DFT results

formula	symmetry	experimental value	theory	result
yttrium palladium fluoride (YPdF5)	P-1	-	r²SCAN	electron mass (at 21° from c) 1.5 m_e; electron mass (at 22° from b) 2.0 m_e
MgV6O5F19	P1	-	r2SCAN+U+rVV10	electron mass (at 2° from b) 12 m_e
copper fluoride (Cu3F8)	P2_1/c	-	r²SCAN	electron mass (at 19° from the normal to the ab plane) 3.6 m_e; electron mass (along b) 5.6 m_e; electron mass (at 19° from a) 19 m_e
rubidium sodium thallium iodide (RbNa2TlI4)	P2/m	-	r2SCAN+rVV10	electron mass (at 11° from the normal to the ab plane) 0.39 m_e; electron mass (along b) 0.72 m_e; electron mass (at 11° from a) 1.0 m_e
LiTeO2Cl	P2_1/m	-	r2SCAN+rVV10	electron mass (along b) 0.48 m_e; electron mass (at 5° from [10−1]) 1.5 m_e; electron mass (at 4° from [101]) 3.0 m_e
zinc gallium chromium sulfide (Zn3Ga2Cr12S24)	I-4m2	-	r²SCAN	electron mass (in the ab plane) 0.41 m_e; electron mass (along c) 0.78 m_e
Cs5N2I4	P2/m	-	r2SCAN+rVV10	electron mass (along b) 1.6 m_e; electron mass (at 6° from c) 3.5 m_e; electron mass (at 6° from the normal to the bc plane) 30 m_e
barium erbium silver sulfide (BaErAgS3)	C2/m	-	r²SCAN	electron mass (along b) 0.34 m_e; electron mass (along c) 0.39 m_e; electron mass (normal to the bc plane) 1.1 m_e
intermetallic K2NaAlBi2	Ibam	-	r2SCAN+rVV10	electron mass (along c) 0.11 m_e; electron mass (along a) 0.12 m_e; electron mass (along b) 0.13 m_e
YbAl2As2O7	R32	-	r²SCAN	electron mass (in the ab plane) 1.0 m_e; electron mass (along c) 26 m_e
copper rhodium oxide (Cu3RhO6)	R3	-	r²SCAN	electron mass (in the ab plane) 1.6 m_e; electron mass (along c) 3.3 m_e
cesium actinium tantalum oxide (Cs3AcTa2O8)	P-3m1	-	r²SCAN	electron mass (in the ab plane) 0.44 m_e; electron mass (along c) 0.51 m_e
Rb2Pb2Te2S	C2/m	-	r2SCAN+rVV10	electron mass (at 18° from c) 0.31 m_e; electron mass (along b) 0.78 m_e; electron mass (at 18° from the normal to the bc plane) 2.5 m_e
BiBrCl2	Cm	-	r2SCAN+rVV10	electron mass (along b) 0.61 m_e; electron mass (at 2° from a) 0.72 m_e; electron mass (at 2° from the normal to the ab plane) 6.0 m_e
Na2AuH5	I4mm	-	r²SCAN	electron mass (in the ab plane) 0.54 m_e; electron mass (along c) 0.36 m_e
tin(II) oxalate (SnC2O4)	C2/c	-	r2SCAN+rVV10	electron mass (at 13° from c) 3.0 m_e; electron mass (at 13° from the normal to the bc plane) 7.5 m_e; electron mass (along b) 9.8 m_e
FeV2O6	P21/c	-	r2SCAN+U	electron mass (along b) 7.0 m_e; electron mass (at 6° from c) 15 m_e; electron mass (at 6° from the normal to the bc plane) 30 m_e
TlAuSe	Pmma	-	r2SCAN+rVV10	electron mass (along a) 0.10 m_e; electron mass (along b) 0.15 m_e; electron mass (along c) 0.28 m_e
KLi2(OH)3	P2_1/m	-	r2SCAN+rVV10	electron mass (at 25° from the normal to the bc plane) 0.53 m_e; electron mass (at 25° from c) 0.55 m_e; electron mass (along b) 0.57 m_e
Mg2B2O5	P-1	-	r²SCAN	electron mass (at 18° from the normal to the bc plane) 0.38 m_e; electron mass (at 36° from c) 0.53 m_e; electron mass (at 32° from the normal to the ac plane) 0.60 m_e
AcMgSnBr	R-3m	-	r2SCAN+rVV10	electron mass (in the ab plane) 0.42 m_e; electron mass (along c) 1.0 m_e
lanthanum chromium titanium oxide (LaCrTiO6)	P-31c	-	r2SCAN+U	electron mass (in the ab plane) 2.9 m_e; electron mass (along c) 6.0 m_e
BTO (BaTiO3)	C222_1	BaTiO3 (P4mm): electron mass 6.5 m_e (n-type), electron mass 6.5 m_e	r²SCAN	electron mass (along b) 0.77 m_e; electron mass (along a) 1.0 m_e; electron mass (along c) 1.1 m_e
zirconium titanium oxide (ZrTi2O6)	Cm	-	r²SCAN	electron mass (along b) 1.2 m_e; electron mass (at 7° from c) 4.5 m_e; electron mass (at 7° from the normal to the bc plane) 6.8 m_e